{"formula": "intermetallic TcAuAl2 (111) surface", "sg": "P4/mmm", "xc": "RPBE", "remark": "on (111), nearest to Al", "dissociative chemisorption energy of N2 with fragments on neighbouring sites at the RPBE level [eV]": 0.17}